H₆Mn₂PaTa (R3̄m, no. 166)
functional: r2SCAN
heat of formation: -0.23 eV atom⁻¹

Ti5Ga (P-62m)
functional: r2SCAN
heat of formation: -0.18 eV atom⁻¹

La6Ag2Zn (P-3m1)
functional: r2SCAN
heat of formation: -0.14 eV atom⁻¹

AgCs₂F₃ (C2/c, no. 15)
functional: r2SCAN
heat of formation: -2.26 eV atom⁻¹

Br₈Cs₂Pb₃ (C2/m, no. 12)
functional: r2SCAN+rVV10
heat of formation: -1.34 eV atom⁻¹

La₃PdSn₃ (C2/m, no. 12)
functional: r2SCAN
heat of formation: -0.93 eV atom⁻¹

CrFe₄Ir (F4̄3m, no. 216)
functional: r2SCAN
heat of formation: 0.00 eV atom⁻¹

KTe₃TlZr (P2₁/m, no. 11)
functional: r2SCAN+rVV10
heat of formation: -0.97 eV atom⁻¹